Computed values

benitoite-type BaSi4O9 by r2SCAN → one-dimensional rms displacement of Ba atoms at 0 K 0.039 angstrom, one-dimensional rms displacement of Si atoms at 0 K 0.039 angstrom, one-dimensional rms displacement of O atoms at 0 K 0.055 angstrom
C14H12Co3N2O12 (P-1) by r2SCAN+rVV10 → one-dimensional rms displacement of N atoms at 0 K 0.058 angstrom, one-dimensional rms displacement of H atoms at 0 K 0.135 angstrom, one-dimensional rms displacement of Co atoms at 0 K 0.044 angstrom, one-dimensional rms displacement of C atoms at 0 K 0.057 angstrom, one-dimensional rms displacement of O atoms at 0 K 0.065 angstrom